SiC (silicon carbide) (R-3m, no. 166)
functional: PET-MAD-S 1.6 (machine-learned potential)
VRH shear modulus G: 143.0 GPa
VRH Young's modulus: 342.8 GPa
elastic modulus C11: 434.1 GPa
elastic modulus C12: 89.46 GPa
elastic modulus C13: 40.18 GPa
elastic modulus C33: 497.1 GPa
lab value: SiC (phase not stated): shear modulus 170 GPa (ceramic, sintered plate, average of nine points, ultrasonic pulse-echo); SiC (α, P63mc): Young's modulus 410 GPa (ceramic)

ZrSiO4 (zirconium silicate) (P-3m1, no. 164)
functional: PBE
computed smallest valence-to-conduction band gap at the same k-point: 3.990 eV

GaInAsN (R3m, no. 160)
functional: PBE
ΔE_f: 0.2 eV atom⁻¹

TiClF (P63/mmc)
functional: HSE06
largest local magnetic moment (spin contribution): 0.904 μB